Computed values

ZrNi6Zn5 in P2/m was studied in r²SCAN, where its hyperbolic bandwidth equals 0.00 eV and its mean imaginary dielectric constant ε₂ due to interband transitions at wavelengths of 800 to 2500 nm equals 38.
ScPd3Ga2 in P63/mmc was studied in r²SCAN, where its hyperbolic bandwidth equals 0.00 eV and its mean imaginary dielectric constant ε₂ due to interband transitions at wavelengths of 800 to 2500 nm equals 36.